Calculated properties

PBr5 [Pbcm], (010) surface, 8.8 Å film
functional: HSE06
remark: doubtful: it includes the strain energy of another functional's geometry
specific surface energy: 0.04 J m-2